Calculated properties

Q: What does MACE-MPA-0 (machine-learned potential) give for Pd substituting for Rh in Fe5RhPt2 in I4/mmm, tetragonal (1 out of 4)?
A: The substitution energy is 0.10 eV.

Task: estimate the HSE06 hybrid DFT result for Ti substituting for W in wolframite-type magnesium tungsten oxide in P2/c, monoclinic (1 out of 8).
Answer: substitution energy 1.97 eV

Task: estimate the HSE06 hybrid DFT result for Ca substituting for Sr (site 1 of 2) in LiSr3Ru2O9 in P-3, trigonal (1 out of 9) (remark: doubtful: it includes the strain energy of another functional's geometry).
Answer: substitution energy 0.41 eV

Task: estimate the PET-OMAD-S (machine-learned potential) result for Ga substituting for Sn (site 1 of 2) in Pd12CuSn3 in P4/mmm (1 in 6).
Answer: substitution energy 0.24 eV

Q: What does r2SCAN+SOC give for Hf substituting for Ga (4-fold site) in Ca2Ga2O5 in Ima2, orthorhombic (1 out of 8) (remark: doubtful: it includes the strain energy of another functional's geometry)?
A: The substitution energy is -1.27 eV.

Q: What does r2SCAN+SOC give for Sc substituting for Y (next to 3 Bi, 2 Ga and 10 Y) in Y10Ga3Bi3 in P-62m (1 in 20) (remark: doubtful: it includes the strain energy of another functional's geometry)?
A: The substitution energy is 0.32 eV.

Q: What does HSE06 hybrid DFT give for Sb substituting for Co in Co3Si in P6_3/mmc, hexagonal (1 out of 18)?
A: The substitution energy is 0.94 eV.

Q: What does DFT (PBEsol) give for Rh substituting for Ni in trirutile-type nickel tantalate (1 out of 4)?
A: The substitution energy is 0.81 eV.

Task: estimate the PET-OMAD-S (machine-learned potential) result for Ba substituting for Sr (next to 4 Ag and 3 Ga) in Sr2AgGa in P21/m (1 in 16).
Answer: substitution energy 0.10 eV

Task: estimate the AM05 result for Pd substituting for Cu (next to 6 Hf and 3 Zn) in HfCuZn in P31m (1 in 9) (remark: doubtful: it includes the strain energy of another functional's geometry).
Answer: substitution energy -0.95 eV

Task: estimate the r2SCAN+SOC result for Zr substituting for Sc in Sc2SbTe in R-3m, rhombohedral (1 out of 14) (remark: doubtful: it includes the strain energy of another functional's geometry).
Answer: substitution energy 1.13 eV

Q: What does r2SCAN meta-GGA give for Zn substituting for Cu (site 1 of 4) in Mg3ZrCu8 in P3m1, trigonal (1 out of 24)?
A: The substitution energy is -0.29 eV.

Task: estimate the PET-OMat-S (machine-learned potential) result for Fe substituting for Co in Y2Ru3CoSi4 in P-4m2, tetragonal (1 out of 4).
Answer: substitution energy 0.36 eV

Q: What does MACE-MPA-0 (machine-learned potential) give for Ba substituting for Sr in SrAu4Sn in F-43m, cubic (1 out of 4)?
A: The substitution energy is 0.28 eV.

Q: What does revTPSS give for P substituting for N in anti-ReO3-type trisodium nitride (1 out of 8) (remark: doubtful: it includes the strain energy of another functional's geometry)?
A: The substitution energy is -1.76 eV.

Task: estimate the rev-vdW-DF2 result for As substituting for vanadium in D022 vanadium trialuminide (1 out of 9) (remark: doubtful: it includes the strain energy of another functional's geometry).
Answer: substitution energy 2.88 eV

Q: What does MACE-MPA-0 (machine-learned potential) give for Ga substituting for Ir in A15 Cr3Ir (1 out of 8)?
A: The substitution energy is 0.05 eV.

Task: estimate the r2SCAN meta-GGA result for Mn substituting for Fe in FeCoAs in P-62m (1 in 9) (remark: doubtful).
Answer: substitution energy -0.76 eV

Q: What does DFT-LDA give for Ge substituting for Mn (site 1 of 2) in Mn4CrSe8 in R-3m, rhombohedral (1 out of 8) (remark: doubtful: it includes the strain energy of another functional's geometry)?
A: The substitution energy is 0.55 eV.

Q: What does DFT (PBEsol) give for F substituting for N in Ti4N in Cmmm, orthorhombic (1 out of 6)?
A: The substitution energy is 0.45 eV.

Q: What does HSE06 hybrid DFT give for Hf substituting for V (site 1 of 2) in Ta3NbV2C6 in P4mm (1 in 8)?
A: The substitution energy is -1.31 eV.

Q: What does DFT (PBEsol) give for Ru substituting for Ir (9-fold site) in Ir5Sn7 in I4mm, tetragonal (1 out of 15)?
A: The substitution energy is 0.26 eV.

Q: What does DFT-LDA give for Te substituting for Se (site 2 of 3) in HfSn3S5Se3 in Cm, monoclinic (1 out of 6) (remark: doubtful: it includes the strain energy of another functional's geometry)?
A: The substitution energy is 0.48 eV.

Q: What does mBEEF give for Au substituting for Ag in IrAg2Zn8 in Immm (1 in 8) (remark: doubtful: it includes the strain energy of another functional's geometry)?
A: The substitution energy is -0.79 eV.